DFT results

## freestanding (111)-oriented Hf₀.₅Zr₀.₅O₂ thin film 6 cation layers thick, cut from the ferroelectric orthorhombic Pca2_1 phase, polar axis c, Hf and Zr in alternate planes, with 1 × (OH⁻ added on the positive face and H⁺ added on the negative face), doped with 1 Si for Hf per 45 Å² cell, dopants in the outermost cation layer at the polarization's positive face
PBEsol on r2SCAN+rVV10 geometries results
remark: not checked against measurements
solution energy (taking up α-cristobalite and giving off monoclinic HfO2): 0.677 eV per Si

## free-standing (001) slab of antipolar orthorhombic (Pbca) HfO₂ with 6 cation layers, indexed on a 10.0 × 5.2 × 5.0 Å cell, bare, doped with 1 Si for Hf per 52 Å² cell, dopants in the middle layers
one-shot HSE06 on r2SCAN+rVV10 orbitals and geometries results
remark: not checked against measurements
solution energy (taking up α-cristobalite and giving off monoclinic HfO2): 2.277 eV per Si

## a free-standing (101) film of 6 cation layers cut from tetragonal (P42/nmc) ZrO2, indexed on a 3.6 × 3.6 × 5.2 Å cell, with 2 H2O taken up on each face, doped with 1 Si for Zr per 45 Å² cell, dopants in the middle layers
PBEsol on r2SCAN+rVV10 geometries results
remark: not checked against measurements
solution energy (taking up α-cristobalite and giving off monoclinic ZrO2): 0.933 eV per Si